Q: What does DFT-r2SCAN give for CuYOTe (space group P4/nmm, tetragonal)?
A: The atomic volume is 18.6 Å³ per atom.

Task: estimate the DFT-r2SCAN result for PdMo₂ (space group C2/m, monoclinic).
Answer: atomic volume 15.4 Å³ per atom

Task: estimate the r²SCAN+rVV10 result for α-ScO(OH) (space group Pnma).
Answer: E_f -2.86 eV/atom
As measured, ScO(OH) (orthorhombic) has a formation enthalpy of -1093.3 kJ/mol (298 K).

Task: estimate the r²SCAN+rVV10 result for NaCaHO (space group Pm).
Answer: modulus of rigidity 44 GPa and E-modulus 104 GPa

Task: estimate the DFT-HSE06 result for SbO₂F (space group C2/c, monoclinic).
Answer: theoretical E_gap 3.31 eV

Task: estimate the derived from HSE06, and from the study of doping limits (r²SCAN, against HSE06's band edges) result for NiCdLa₂O₆ (space group P2₁/c, monoclinic).
Answer: energy span from the hole-doping limit to the electron-doping limit 1.10 eV

Q: What does r²SCAN+U, harmonic give for lithium metavanadate (space group P2₁/c, monoclinic)?
A: The lowest ω_opt(Γ) (r2SCAN+U, < 0 if imaginary) is 50 1/cm, the ω_max(Γ) (r2SCAN+U, no LO-TO splitting) is 1038 1/cm, the lowest vibrational frequency among modes that double the unit cell (r2SCAN with Hubbard U, negative for an unstable mode) is 35 1/cm, the largest imaginary phonon frequency (r2SCAN+U, reported as negative, 0 if none) is 0 1/cm, the maximum phonon frequency (r2SCAN+U) is 1038 1/cm and the mean phonon wavenumber at the r²SCAN+U level is 399 1/cm.

Task: estimate the DFT-r2SCAN result for Nb₆Ta₆Cu₁₃O₃₆ (space group C2/m, monoclinic).
Answer: E_f -2.15 eV/atom